With r2SCAN+rVV10, we obtain for MgNiAs (Pnma) a rigidity modulus of 37 GPa and an E-modulus of 99 GPa. Calculations on the (100) surface of AgNiCo4S8 (F-43m) with r2SCAN (remark: on the first side of (100), O next to Co, H to S) yield an energy barrier for H₂O dissociation from the molecularly adsorbed state (r²SCAN) of 1.17 eV, a r2SCAN H₂O(g) dissociative chemisorption barrier of 0.43 eV, an EFS(H₂O dissociation, adjacent fragments, r²SCAN) of 0.34 eV and a transition-state energy ETS for dissociative adsorption of H₂O (r²SCAN) of 0.43 eV. With HSE06, we obtain for GeSi₈As₃ (P3m1) an E_f of 0.00 eV/atom. Calculations on Sc₃MgSb₃Te (P4/mmm) with r2SCAN yield an E_f of -1.05 eV/atom. Calculations on InPF₆ (R-3) with derived from HSE06, and from the study of self-trapping (r2SCAN, with the carrier's self-interaction removed), with any spin-orbit correction yield a calculated conduction band minimum relative to the small hole polaron level, with any spin-orbit correction to Eg of 1.58 eV. Calculations on the (2-1-12) surface of Cu₂Mg₈S₉ (P-31m) with r2SCAN+rVV10 yield an ionisation energy of 5.00 eV. Calculations on CaLa₂ZrO₆ (P2₁/c) with HSE06 yield a static relative permittivity of 32.1. With r2SCAN+U, we obtain for Li₄Ni₅O₁₂ (C2/c) a bulk modulus of 132 GPa.